{"formula": "Rh", "sg": "Fm-3m", "case": "cleavage through a sheet of Ni on Rh sites in the (111) plane, 4.0 Ni per nm² or 1 per 4 primitive cells of the plane, neutral cell, cut between atomic planes 2.19 Å apart", "xc": "r2SCAN+rVV10 on r2SCAN geometries", "remark": "the same calculation in r2SCAN missed its lab check; r2SCAN probably overstates the clean faces' magnetism", "segregation energy per Ni atom from the bulk to the relaxed fracture surface (negative for an embrittler) [eV]": -0.18, "relative change in relaxed work of separation with respect to the pure crystal [%]": -2.2}